Simulation summary

Q: What does DFT-LDA give for the ordered Si0.5Ge0.5(100) surface (space group #12) (H-terminated 12.8 Å slab) (remark: doubtful: it includes the strain energy of another functional's geometry)?
A: The surface formation energy with respect to the bulk and H2 molecules is 0.178 J/m2.

Task: estimate the DFT (PBE) result for the (001) face of VO2(R) (slab thickness = 5.7 Å).
Answer: mean nearest-neighbour distance 1.782 angstrom, slab thickness between the outermost nuclei 4.490 angstrom and minimum interatomic distance 1.750 angstrom